Calculated properties

Calculations on Ca2TiRh3 in R-3m with r2SCAN yield a calculated band gap of 0.00 eV.
Calculations on ZrSnTe4 in Cmc21 with HSE06+D3 yield a calculated band gap of 0.67 eV.
Calculations on HfVF<sub>6</sub> in Fm-3m, no. 225 with PBEsol yield a K<sub>0</sub> of 88 GPa.
With v2-sregTM, we obtain for Cr<sub>3</sub>Rh<sub>4</sub> in I4/mmm, no. 139 ((001) plane strained biaxially by +1.5%) a calculated band gap of 0.00 eV.
Calculations on V<sub>5</sub>Ta in P-62m, no. 189 with SevenNet-0 (machine-learned potential) yield a formation enthalpy of 0.11 eV atom⁻¹.
Measurements on ZrO2 (phase not stated) find a band gap of 5.6 eV (nominal reported gap). With DD-RSH-CAM, we obtain for ZrO2 in Pca21 a calculated band gap of 6.47 eV.
Calculations on Hf<sub>2</sub>SnO in Fdd2, no. 43 with PBEsol yield a volume per atom of 17.8 Å³/atom.
Calculations on Mn<sub>5</sub>Rh in Amm2, no. 38 with r2SCAN yield a volume per atom of 11.0 Å³/atom.
Calculations on Mg<sub>2</sub>GdLi in I4/mmm, no. 139 with r2SCAN yield a polycrystalline longitudinal sound velocity of 3.633 km/s, a transverse wave speed c<sub>T</sub> in a polycrystalline solid of 1.830 km/s and a θ<sub>D</sub>^el of 209.3 K.
Calculations on akimotoite (MgSiO<sub>3</sub>) (uniaxially strained by -4.5% along [1-100], zero transverse strain) with rigid-ion Morse (force field) yield an E<sub>strain</sub> of 24.66 meV atom⁻¹ and a uniaxial stress (+ tensile, − compressive) of -20.23 GPa.
Calculations on PuIr<sub>2</sub>Si<sub>2</sub> in P4/nmm, no. 129 (uniaxially strained by +2.25% along [110], zero transverse strain) with PBEsol (remark: not the ground state) yield an average nearest-neighbor distance ⟨d<sub>NN</sub>⟩ of 2.546 Å, a shortest bond length from Si to its first coordination sphere of 2.384 Å and a maximum first-shell Si–neighbour separation r<sub>max</sub> of 2.431 Å.
Calculations on MnSn<sub>2</sub>TaO<sub>8</sub> in Imm2, no. 44 with HSE06 (remark: doubtful: it includes the strain energy of another functional's geometry) yield an energy relative to the ordered Cmmm structure of 9.628 meV atom⁻¹.
With HSE03+SOC, we obtain for SrCaPd<sub>2</sub>Al<sub>4</sub>Si<sub>2</sub> in C2, no. 5 ((100) plane strained biaxially by +1.2%) an average DOS within approximately ±0.2 eV of the Fermi level of 0.242 states/eV per atom.
With r2SCAN, we obtain for Ni<sub>2</sub>CoAl<sub>3</sub> in P4/mmm, no. 123 (lattice fixed to that of Pt<sub>2</sub>CoAl<sub>3</sub>) an average DOS within approximately ±0.2 eV of the Fermi level of 0.453 states/eV per atom, an arithmetic mean of the Voigt and Reuss shear moduli of 59.99 GPa, a Young's modulus E in the Hill approximation of 148.2 GPa, an elastic stiffness coefficient c<sub>11</sub> of 205.6 GPa, an elastic stiffness coefficient c<sub>12</sub> of 29.81 GPa and an elastic stiffness coefficient c<sub>13</sub> of 74.74 GPa.
Calculations on Sc<sub>2</sub>O in I4<sub>1</sub>/amd, no. 141 with r2SCAN yield a volume per atom of 15.6 Å³/atom.
With vdW-DF2, we obtain for Heusler NbCo<sub>2</sub>Al in Fm-3m, no. 225 a volume per atom of 13.9 Å³/atom.
Calculations on MgPd<sub>2</sub>Ga in Fm-3m, no. 225 with PBEsol yield a K<sub>0</sub> of 137 GPa.
Calculations on FeSnPb in Ima2, no. 46 (ferromagnetically ordered) with PBEsol yield an average DOS within approximately ±0.4 eV of the Fermi level of 0.722 states/eV per atom, a spin polarization ratio near the Fermi energy of -30.55 % and a largest on-site spin moment of 2.032 μ_B.
With PBEsol, we obtain for B2PAs in I-42d (-0.8% uniaxial strain along [001]) a reciprocal of the direction-averaged inverse hole effective mass of 0.262 m₀, an E<sub>strain</sub> of 0.787 meV atom⁻¹ and a uniaxial stress (+ tensile, − compressive) of -2.230 GPa.
With HSE06, we obtain for ordered AlP<sub>0.5</sub>Sb<sub>0.5</sub> in I-42d, no. 122 (uniaxially strained by -2.4% along [100], zero transverse strain) a calculated smallest direct gap of 1.841 eV, a reciprocal of the direction-averaged inverse hole effective mass of 0.308 m₀, an E<sub>strain</sub> of 4.964 meV atom⁻¹ and a uniaxial stress (+ tensile, − compressive) of -2.691 GPa.
Calculations on Cu<sub>4</sub>Al<sub>4</sub>Se<sub>7</sub>S in Imm2, no. 44 with PET-MAD-S 1.6 (machine-learned potential) yield an arithmetic mean of the Voigt and Reuss shear moduli of 29.20 GPa, a Young's modulus E in the Hill approximation of 76.82 GPa, a ν (Hill average) of 0.315, a polycrystalline longitudinal sound velocity of 4.825 km/s, a transverse wave speed c<sub>T</sub> in a polycrystalline solid of 2.506 km/s and a θ<sub>D</sub>^el of 302.0 K.
Calculations on In<sub>3</sub>AlN<sub>3</sub>As in Pm, no. 6 ((100) plane strained biaxially by -2.4%) with PET-OMat-S+D3(BJ) (machine-learned potential) yield an E<sub>strain</sub> of 14.14 meV atom⁻¹ and a ⟨σ<sub>∥</sub>⟩ (tension positive) of -5.609 GPa.
Calculations on Ti<sub>5</sub>MoFe<sub>6</sub> in Immm, no. 71 with MVS (remark: doubtful) yield a net magnetization of 0.41 μB/atom.
Calculations on Ir3NiGa2 in P-3m1 with BEEF-vdW yield a formation enthalpy of -0.26 eV atom⁻¹.